DFT results

## ordered Hf0.5Zr0.5Cl4 (P2, #3), [100]–[010] shear strain: +0.75%
PBE+D3(BJ) results
elastic strain energy: 0.044 meV atom⁻¹
shearing stress (τ): 0.080 GPa

## RuHfSr2O6 (I4/m, #87), biaxially strained by +2% in the (001) plane
MACE-MPA-0 (machine-learned potential) results
elastic strain energy: 8.351 meV atom⁻¹
mean biaxial stress (tension positive): 4.983 GPa

## ordered Ta0.5Nb0.5N (C2, #5), biaxially strained by -1% in the (010) plane
PET-MAD-S 1.6 (machine-learned potential) results
elastic strain energy: 4.164 meV atom⁻¹
mean biaxial stress (tension positive): -5.836 GPa

## AlGa2PAs2 (I-4m2, #119), biaxially strained by +3% in the (001) plane
DFT (r2SCAN) results
elastic strain energy: 15.09 meV atom⁻¹
mean biaxial stress (tension positive): 3.538 GPa

## hexagonal-diamond germanium, -2.4% (10-10) biaxial strain, out-of-plane dimension fixed
optB86b-vdW results
elastic strain energy: 14.50 meV atom⁻¹
mean biaxial stress (tension positive): -4.148 GPa

## InMo3Te3 (P6_3/m, #176), biaxially strained by -1.5% in the (0001) plane
DFT (r2SCAN) results
elastic strain energy: 2.144 meV atom⁻¹
mean biaxial stress (tension positive): -0.893 GPa

## PbSnSeTe (R3m), -2.4% biaxial strain in the (0001) plane
DFT (PBE) results
elastic strain energy: 7.486 meV atom⁻¹
mean biaxial stress (tension positive): -1.625 GPa

## ordered Ga0.5Al0.5As (C222, #21), biaxially strained by +1.5% in the (010) plane
GFN1-xTB (tight binding) results
elastic strain energy: 2.510 meV atom⁻¹
mean biaxial stress (tension positive): 1.146 GPa

## ScAlO3 (scandium aluminate) (R3c, #161), under uniaxial strain of -3.6% in the [0001] direction, other dimensions fixed
DFT (PBEsol) results
elastic strain energy: 10.68 meV atom⁻¹
uniaxial stress σ (positive in tension): -9.283 GPa

## Ti3NbN4 (P4/mmm), +2.4% uniaxial strain along [110], other dimensions held
DFT (PBE) results
remark: doubtful
elastic strain energy: 9.543 meV atom⁻¹

## CaLiN (Pnma, #62), biaxially strained by -1% in the (001) plane
DFT (PBEsol) results
elastic strain energy: 1.474 meV atom⁻¹
mean biaxial stress (tension positive): -1.495 GPa

## Sn2PbBaO6 (Amm2, #38), +3% (001) biaxial strain, out-of-plane dimension fixed
SevenNet-l3i5 (machine-learned potential) results
elastic strain energy: 23.87 meV atom⁻¹
mean biaxial stress (tension positive): 8.184 GPa

## Pt4Ni2Ge2Si (Amm2), -1% biaxial strain in the (001) plane
PET-OMat-S (machine-learned potential) results
elastic strain energy: 2.095 meV atom⁻¹
mean biaxial stress (tension positive): -2.308 GPa

## Ag2Na3F5 (Immm, #71), +1% [001] uniaxial strain
DFT (PBE) results
elastic strain energy: 0.232 meV atom⁻¹
uniaxial stress σ (positive in tension): 0.451 GPa

## kesterite CZTSe, [110]–[001] shear strain: +3.38%
PET-OMat-S (machine-learned potential) results
elastic strain energy: 2.811 meV atom⁻¹
shearing stress (τ): 1.115 GPa

## TiSn2S5Se (P3m1), +1.5% uniaxial strain along [0001]
DFT (LDA) results
elastic strain energy: 0.468 meV atom⁻¹
uniaxial stress σ (positive in tension): 0.450 GPa

## ordered Ba0.5Sr0.5ZrO3 (Imm2, #44), +1.2% [001] uniaxial strain
SevenNet-l3i5 (machine-learned potential) results
elastic strain energy: 1.445 meV atom⁻¹
uniaxial stress σ (positive in tension): 2.598 GPa

## SnSi2CGe2 (P3m1), -1% biaxial strain in the (0001) plane
DFT (LDA) results
elastic strain energy: 2.762 meV atom⁻¹
mean biaxial stress (tension positive): -2.417 GPa

## SnGeO4 (I-4m2), +2.4% uniaxial strain along [001], other dimensions held
PBE+D3(BJ) results
elastic strain energy: 4.421 meV atom⁻¹
uniaxial stress σ (positive in tension): 4.613 GPa

## ordered Sc0.25Al0.25In0.5N (P2/m, #10), biaxially strained by -2% in the (001) plane
PET-OMAD-S (machine-learned potential) results
elastic strain energy: 12.35 meV atom⁻¹
mean biaxial stress (tension positive): -8.997 GPa

## Zn4GeSiO8 (I-4), +2% uniaxial strain along [110]
DFT (r2SCAN) results
elastic strain energy: 1.699 meV atom⁻¹
uniaxial stress σ (positive in tension): 2.374 GPa

## WTiO4 (Cmmm), -3% uniaxial strain along [100]
PET-OMAD-S (machine-learned potential) results
elastic strain energy: 14.80 meV atom⁻¹
uniaxial stress σ (positive in tension): -15.10 GPa

## AlGa6Sb7 (R3m, #160), +0.8% [0001] uniaxial strain
PET-OMat-S (machine-learned potential) results
elastic strain energy: 0.496 meV atom⁻¹
uniaxial stress σ (positive in tension): 0.685 GPa

## ZrGeTe4 (Cmc21), -3.6% uniaxial strain along [001], other dimensions held
PET-MAD-S 1.6+D3(BJ) (machine-learned potential) results
elastic strain energy: 8.470 meV atom⁻¹
uniaxial stress σ (positive in tension): -2.703 GPa